Computed values

Crystal; Space group; System; Theory; Remark; Result
trigonal Te; P3_121; under biaxial strain of -1% in the (10-10) plane; PBE+D3(BJ); -; "E_strain 1.619 meV/atom; half-trace of the in-plane stress tensor (compression negative) -0.717 GPa"
β-SnSe; -; under biaxial strain of +1.5% in the (010) plane; DFT-LDA; -; "E_strain 4.724 meV/atom; half-trace of the in-plane stress tensor (compression negative) 1.971 GPa"
orthorhombic InSbSeTe2; Imm2; under biaxial strain of +1.2% in the (001) plane; SevenNet-l3i5 (machine-learned potential); -; "E_strain 1.477 meV/atom; half-trace of the in-plane stress tensor (compression negative) 0.629 GPa"
orthorhombic Ti2SrBaO6; Amm2; +1.5% uniaxial strain parallel to [001]; rigid-ion Morse (force field); doubtful; "E_strain 1.204 meV/atom; tension-positive uniaxial stress 2.042 GPa"
SrPbZr2O6; I-42m; +3% uniaxial strain along [100], other dimensions held; SevenNet-0 (machine-learned potential); -; "E_strain 8.851 meV/atom; tension-positive uniaxial stress 6.389 GPa"
WMoS3Te; P3m1; +2% biaxial strain in the (0001) plane; PBE+D3(BJ); -; "E_strain 11.25 meV/atom; half-trace of the in-plane stress tensor (compression negative) 4.762 GPa"
CaMg2Bi2; P-3m1; -3% uniaxial strain along [11-20]; DFT (PBEsol); -; "E_strain 5.290 meV/atom; tension-positive uniaxial stress -1.825 GPa"
wurtzite AlSb; -; under biaxial strain of +0.5% in the (11-20) plane; r2SCAN+D4; -; "E_strain 0.519 meV/atom; half-trace of the in-plane stress tensor (compression negative) 0.590 GPa"
Sb2S3; -; two-dimensional structure, -2% in-plane biaxial strain; DFT (PBE); -; "E_strain 4.451 meV/atom; average in-plane stress (tensile positive) -1.085 N/m"
hexagonal Ru3LaSiSb; P-6m2; +0.8% uniaxial strain parallel to [1-100]; PET-OMAD-S (machine-learned potential); -; "E_strain 0.590 meV/atom; tension-positive uniaxial stress 1.239 GPa"
GaAlNP; P3m1; -3% biaxial strain in the (10-10) plane, other dimensions held; DFT (PBEsol); -; "E_strain 25.72 meV/atom; half-trace of the in-plane stress tensor (compression negative) -9.406 GPa"
rhombohedral ordered LiCl0.5I0.5; R-3m; under biaxial strain of -3.6% in the (10-10) plane; DFT-LDA; -; "E_strain 11.35 meV/atom; half-trace of the in-plane stress tensor (compression negative) -2.566 GPa"
monoclinic ordered NiSi0.75Ge0.25; Pm; under biaxial strain of -2.4% in the (010) plane; DFT (PBEsol); doubtful; E_strain 6.650 meV/atom
CdHgSeTe; R3m; +1% uniaxial strain along [0001], other dimensions held; DFT-LDA; -; "E_strain 0.764 meV/atom; tension-positive uniaxial stress 0.794 GPa"
rhombohedral VNbTi2N4; R3m; under biaxial strain of -3% in the (10-10) plane; MACE-MPA-0 (machine-learned potential); -; "E_strain 22.45 meV/atom; half-trace of the in-plane stress tensor (compression negative) -13.02 GPa"
orthorhombic Ti2TaBa3O9; Cmmm; -0.5% uniaxial strain parallel to [001]; DFT (PBEsol); -; "E_strain 0.295 meV/atom; tension-positive uniaxial stress -1.459 GPa"